Ag9Au in Pmmm | DFT-r2SCAN (remark: doubtful: the k-mesh, or the interpolation on it, may be too coarse) | DOS near E_F (about ±0.2 eV): 0.255 states/eV per atom
LaZnGa in P63/mmc | OFR2 | DOS near E_F (about ±0.2 eV): 0.621 states/eV per atom